Compound  Space group  Method  Result
Ti2CaSrO6  #44  PET-OMAD-S (machine-learned potential)  average volume per atom 11.4 A^3/atom
Pd3Sr2  #71  DFT-HSE06  theoretical band gap E_g 0.00 eV